We ran r²SCAN on Pd (space group No. 166) and found that its interband ε2 (0.5 eV) is 105, its interband ε2 (0.75 eV) is 57, its interband ε2 (1 eV) is 42, its interband ε2 (1.25 eV) is 32, its interband ε2 (1.5 eV) is 27 and its interband ε2 (2 eV) is 19.

When In2Ag2Mg2La (space group No. 166) is calculated with r²SCAN, the interband ε2 (3 eV) is 14 and the interband ε2 (5 eV) is 4.3.

When zeta′-SnAu5 is calculated with r²SCAN, the interband ε2 (0.5 eV) is 79, the interband ε2 (0.75 eV) is 59, the interband ε2 (1 eV) is 49, the interband ε2 (1.25 eV) is 39, the interband ε2 (1.5 eV) is 27 and the interband ε2 (2 eV) is 13.

When RhZr4Hf (space group No. 12) is calculated with r²SCAN, the interband ε2 (0.5 eV) is 88, the interband ε2 (0.75 eV) is 64, the interband ε2 (1 eV) is 46, the interband ε2 (1.25 eV) is 39, the interband ε2 (1.5 eV) is 32 and the interband ε2 (2 eV) is 23.